Formula, Space group, Theory, Result
Sc3Co2Ga7, P2/m, r2SCAN, nearest neighbours (Co–Ga) 2.29 Å; nearest neighbours (Sc–Ga) 2.82 Å
V2PtGe, P4/mmm, r2SCAN, net magnetic moment 0.00 μB per atom
In4Sr3Zn2, C2/m, r2SCAN, field gradient Vzz (Zn) 4.44 ×10²¹ V/m²; field gradient's asymmetry (Zn) 0.27; quadrupole coupling size (Zn) 13.1 MHz; highest NQR line (Zn) 3.87 MHz
BaNb3S6, P6_3/mcm, r2SCAN, reflectance (450 nm) 36 %; reflectance (550 nm) 34 %; reflectance (633 nm) 31 %; reflectance (650 nm) 31 %
SrMnF5, C2/c, r²SCAN+U shifted to the HSE06 gap, refractive index at long wavelengths 1.46; electronic permittivity 2.13; refractive index at 589 nm 1.47; birefringence at long wavelengths 0.073; birefringence at 589 nm 0.077; Abbe number 56
VPd12Au3, P4/mmm, r2SCAN, "electrons per atom (filled shells, V 3d) 3.7; band centre from the Fermi level (filled shells, V 3d) -2.13 eV; electrons per atom (filled shells, Pd 4d) 9.3; band centre from the Fermi level (filled shells, Pd 4d) -2.49 eV; electrons per atom (filled shells, Au 5d) 9.7; band centre from the Fermi level (filled shells, Au 5d) -3.98 eV"
BaGePd2, Cmcm, r2SCAN, reflectance (450 nm) 42 %; reflectance (550 nm) 46 %; reflectance (633 nm) 48 %; reflectance (650 nm) 49 %
Al2Ba2H11Na, I4/mmm, HSE06, theoretical band gap 3.51 eV
Al5LaPt3, Pnma, r2SCAN, nearest neighbours (Pt–Al) 2.46 Å; nearest neighbours (La–Al) 3.24 Å
PRh5Ti2, Pbam, r2SCAN, absorption of a small sphere in water (400 to 700 nm) 6.4 μm²/μm³; absorption of a small sphere in water (700 to 1350 nm) 3.0 μm²/μm³
IrLa3Sn3, C2/m, r2SCAN, net magnetic moment 0.00 μB per atom
BaGa2Sn, Pnma, r2SCAN, interband ε2 (0.5 eV) 66; interband ε2 (0.75 eV) 42; interband ε2 (1 eV) 30; interband ε2 (1.25 eV) 30; interband ε2 (1.5 eV) 28; interband ε2 (2 eV) 23